DFT results

Q: What does hybrid DFT (HSE06) give for triclinic C9H14O4S [P-1]?
A: The computed band gap is 5.58 eV.

Task: estimate the DFT (r2SCAN) result for orthorhombic La2Zn3Ga [Fmmm].
Answer: minimum Zn–Ga interatomic distance 2.56 angstrom and minimum La–Zn interatomic distance 3.23 angstrom

Q: What does DFT (r2SCAN) give for monoclinic Zr3Au4Zn2 [C2/m]?
A: The magnetisation μ_0M is 0.001 T and the spin polarisation at the Fermi level is -3 %.

Task: estimate the r²SCAN+rVV10 result for monoclinic CsAgYCl5 [C2/c].
Answer: enthalpy of formation -2.11 eV per atom

Q: What does DFT (r2SCAN) give for trigonal Ca3In2Ga [P-3m1]?
A: The reflectivity at 450 nm is 56 %, the reflectivity at 550 nm is 59 %, the reflectivity at 633 nm is 71 % and the reflectivity at 650 nm is 70 %.

Q: What does r²SCAN shifted to the HSE06 gap give for trigonal Ca3Mg2Cu2As4 [P-3m1]?
A: The n_∞ is 3.09, the high-frequency relative permittivity is 9.57, the refractive index n (λ = 589 nm) is 3.68, the Δn(λ → ∞) is 0.195, the optical anisotropy Δn (589 nm) is 0.313 and the E_onset (direct absorption, α = 1/μm) is 1.50 eV.

Task: estimate the DFT (r2SCAN) result for orthorhombic VRhPd [Cmcm].
Answer: C44 37.3 GPa, C55 94.5 GPa and C66 93.8 GPa

Q: What does DFT (r2SCAN) give for cubic Mn2GeS4 [Fd-3m]?
A: The DOS at E_F is 0.062 per eV per atom.